Formula & Space group & System & Functional & Remark & Result \\
\hline
theta-NTa & P-6m2 & pair made of Ta-site vanadium and a Ta vacancy, in the lowest-lying minimum on its diffusion path & r2SCAN meta-GGA & not checked against measurements & relaxation volume ΔV_rel -6.9 Å³; site-projected magnetic moment at the solute, μ_solute 0.9 μ_B; change in total magnetic moment due to the defect 1.6 μ_B \\
4H-SiC & P63mc & C on Si's site next to vanadium (V, which isn't a vacancy) on Si's site, in its lowest form at each charge & r2SCAN meta-GGA & not checked against measurements & trace of the relaxation volume tensor for q = -1, EF at the VBM -4.1 Å³; relaxation volume in charge state -1 with the Fermi level at the conduction band minimum -4.4 Å³; formation energy shift per percent of tensile biaxial (001) strain, q = -1, at EF = EV 98 meV/%; dE_f/dε for uniaxial stress ∥ [100] (ε > 0 in tension, q = -1, EF = E_VBM, min. over orientations) 14 meV/%; upper limit over orientations of the formation energy vs. tensile strain slope, uniaxial stress along [100], charge -1, Fermi energy at the valence band edge 55 meV/% \\
zinc-blende CdTe & - & Cd-site Zn, ground-state structure at each charge state q & HSE06 hybrid DFT & not checked against measurements & defect relaxation volume for q = 0 -13.9 Å³; slope of the defect formation energy versus biaxial strain in the (001) plane (tensile positive) for charge state 0 24 meV/%; formation energy change per unit tensile strain under [110] uniaxial stress, defect charge 0 12 meV/% \\
cubic zinc telluride (ZnTe) & F-43m & Zn-site Ni, ground-state structure at each charge state q & HSE06 hybrid DFT & not checked against measurements & defect relaxation volume for q = 0 -3.6 Å³; slope of the defect formation energy versus biaxial strain in the (001) plane (tensile positive) for charge state 0 10 meV/%; strain sensitivity of the defect formation energy under [110] uniaxial tensile stress, signed minimum over orientations (q = 0) -4 meV/%; highest slope of formation energy vs. tensile strain among defect orientations, uniaxial stress along [110], charge 0 14 meV/% \\